{"formula": "Sc6Te2Se", "sg": "C2/m, no. 12", "case": "(010) face, 7.6-Å-thick slab", "xc": "DFT-r2SCAN", "DOS within ~0.2 eV of E_F [states/eV per atom]": 1.000}
{"formula": "MgRh3B", "sg": "C2, no. 5", "case": "Cd_Mg center, 1 in every 6 substituted", "xc": "SCAN+rVV10", "remark": "doubtful: it includes the strain energy of another functional's geometry", "substitutional energy [eV]": 1.1}